First-principles data

hafnium tin sulfide (HfSnS₄) in Imma; PBEsol (remark: doubtful: the result may have an error that comes from the set-up or the analysis); CBM effective mass 0.26 m_e
VTi₃C₂P₂ in P3m1, neutral antisite vanadium on the titanium sublattice (site 3 of 3), 32-atom cell, from the pure elements; PBEsol; defect formation energy 0.58 eV
YbHg2 in P6/mmm, (10-11) surface, 10.6 Å film; LDA (remark: doubtful: it includes the strain energy of another functional's geometry); γ_surf 0.84 J/m²
scandium zinc gallium germanide (Sc₃ZnGa₃Ge₂) in P6̄2m; PET-OMat-S (machine-learned potential); elastic stiffness constant C44 33.99 GPa; ν (Hill average) 0.308; polycrystalline longitudinal sound velocity 4.668 km/s; polycrystalline transverse sound velocity 2.457 km/s; Debye characteristic temperature from elastic data 311.2 K
PtHf₄Se₆Te₄ in P3m1, neutral vacant selenium site (VSe) (site 2 of 6), 45-atom cell; rev-vdW-DF2; DOS within ~0.4 eV of E_F 0.290 states/eV per atom
Ni₃Al (trinickel aluminide) in Pmmn; HSE06; calculated bandgap 0.00 eV; vs measured: Ni3Al (Cu3Au type, Pm-3m): band gap 0 eV (a metal, no gap)
ordered Mg₀.₄Zn₀.₆S₀.₈Se₀.₂ in Imm2, neutral antisite zinc on the sulfur sublattice (ZnS) (site 4 of 4), 30-atom cell; HSE06; calculated widest DOS gap near the Fermi level E_F 1.137 eV; calculated highest occupied to lowest unoccupied eigenvalue gap 0.880 eV
Ti₂ZnAl intermetallic in P4/mmm, (110) surface plane, 3.9 Å film; r2SCAN; γ_surf 1.81 J/m²